r2SCAN+U+rVV10 shifted to the HSE06 gap run on TlCo2SbCl8 [#12] finished: refractive index at long wavelengths = 1.96, electronic permittivity = 3.86, refractive index at 589 nm = 2.04, birefringence at long wavelengths = 0.058, birefringence at 589 nm = 0.065, Abbe number = 16